Calculated properties

Crystal	Symmetry	System	Method	Remark	Result
cubic ordered Mg0.125Zn0.875Se	F-43m	iron dopant on a zinc site, ordered alloy, 24g site, CN = 4 (Se), mean bond 2.46 Å	hybrid DFT (HSE06)	this method missed its lab check	upper limit of the stable charge-state range 1 e; minimum stable charge state 0.00 e
rhombohedral BaTiO3	-	bismuth dopant on a barium site	r2SCAN with HSE06 band edges	a further charge may be stable	upper limit of the stable charge-state range 1 e; minimum stable charge state 0.00 e
2H-MoTe2	P63/mmc	interstitial Ta	DD-RSH-CAM	a lower state may be missing; this method missed its lab check	upper limit of the stable charge-state range 1 e; minimum stable charge state -1 e
cubic ordered In0.25Al0.75P	P-43m	molybdenum dopant on an aluminum site, ordered alloy	r2SCAN with HSE06 band edges	a further charge may be stable; a charge may not be stable	upper limit of the stable charge-state range 2 e
HfSiO4	I41/amd	interstitial Ar	DD-RSH-CAM	the carriers may be the host's own; a lower state may be missing; the guest may have taken a host atom's site; this method missed its lab check	upper limit of the stable charge-state range 2 e
cubic ordered Ga0.75Al0.25P	P-43m	tantalum dopant on a gallium site, ordered alloy	r2SCAN with HSE06 band edges	-	upper limit of the stable charge-state range 2 e
cubic ordered ZnSe0.25S0.75	P-43m	tantalum dopant on a zinc site, ordered alloy	DD-RSH-CAM	-	upper limit of the stable charge-state range 3 e; minimum stable charge state -1 e
orthorhombic Sb2Se3	Pnma	B on Se's site, on the 4c site with 5 Sb neighbours at a mean 3.00 Å	r2SCAN+rVV10 with HSE06 band edges	a lower state may be missing	upper limit of the stable charge-state range 5 e
As2Se3	C2/m	interstitial Au	DD-RSH-CAM	a lower state may be missing; this method missed its lab check	upper limit of the stable charge-state range 1 e; minimum stable charge state -1 e
α-quartz GeO2	P3121	interstitial K	r2SCAN with HSE06 band edges	a lower state may be missing; a further charge may be stable	upper limit of the stable charge-state range 1 e; minimum stable charge state 0.00 e
greenockite (CdS)	-	platinum in an interstitial position	r2SCAN+rVV10 with HSE06 band edges	a lower state may be missing; a further charge may be stable	upper limit of the stable charge-state range 2 e; minimum stable charge state 0.00 e